Simulation summary

At the r2SCAN+rVV10 level, NiSnBr6 in P-31c, No. 163 shows a magnetic moment per atom of 0.00 μB/atom.
According to r²SCAN, Mo3Cr in Fm-3m, No. 225 has a magnetic moment per atom of 0.08 μB/atom.
According to r²SCAN, Ni3ZnSi2 in P1, No. 1 has a magnetic moment per atom of 0.00 μB/atom.
According to r²SCAN, Ir3Au2 in R-3m, No. 166 (remark: the magnetic order is undecided) has a magnetic moment per atom of 0.08 μB/atom.